First-principles data

clean Ru(0001), tetrakis(ethylmethylamido)hafnium adsorbed on a full inhibitor layer of pyridine (bound by pyridine → pyridine*; 2.5 per nm²), less one molecule per cell,, 1.57 nm² supercell by optB88-vdW//r²SCAN+rVV10 (remark: not checked against measurements) -> adsorption energy for molecular (undissociated) adsorption, negative if favourable -1.43 eV
amorphous Si$_{3}$N$_{4}$, surface groups: 4.3 NH$_{2}$/nm² + 4.3 NH/nm², MoO2Cl2 adsorbed on a full inhibitor layer of butylamine (bound by BuNH2 → C4H11N*; 1.7 per nm²), 1.16 nm² supercell by rev-vdW-DF2//r²SCAN+rVV10 (remark: not checked against measurements; one patch of a glass that a learned potential made; the slab has a lower form) -> adsorption energy for molecular (undissociated) adsorption, negative if favourable -1.63 eV
OH-terminated amorphous SiO$_{2}$ (4.1 OH nm⁻²), bis(ethylbenzene)molybdenum adsorbed on a full inhibitor layer of bis(dimethylamino)dimethylsilane (bound by SiMe2(NMe2)2 + H* → SiC4H12N* + C2H7N; 2.1 per nm²), 1.45 nm² supercell by ωB97M-V//r²SCAN+rVV10 (remark: not checked against measurements; one patch of a glass that a learned potential made; the slab has a lower form) -> adsorption energy for molecular (undissociated) adsorption, negative if favourable -1.01 eV
bare W(110), pentakis(dimethylamido)tantalum adsorbed on a full inhibitor layer of bis(dimethylamino)dimethylsilane (bound by SiMe2(NMe2)2 → SiC4H12N* + C2H6N*; 1.3 per nm²), 1.48 nm² cell by optB88-vdW//r²SCAN+rVV10 (remark: not checked against measurements) -> adsorption energy for molecular (undissociated) adsorption, negative if favourable -0.91 eV
a-Al$_{2}$O$_{3}$ (OH coverage 7.2 nm⁻²) after O-H(surf) + Ru(PhEt)(Et-chd)(g) → O-Ru(PhEt)(Et-chd·H)(surf), H2 adsorbed, 1.11 nm² supercell by rev-vdW-DF2//r²SCAN+rVV10 (remark: not checked against measurements; one patch of a glass that a learned potential made; the slab has a lower form) -> adsorption energy for molecular (undissociated) adsorption, negative if favourable -0.11 eV